Simulation summary

When Ti at the Σ11 (113)[1-10] symmetric tilt grain boundary in fcc Rh (substituting for Rh, 1.19 solute atoms per nm²) is calculated with r2SCAN meta-GGA, the d<sub>min</sub>(Ti-Rh) is 2.46 Å, the Bader charge of the Ti solute is 1.54 e and the grain boundary expansion relative to the clean boundary, measured along the boundary normal is 0.00 Å.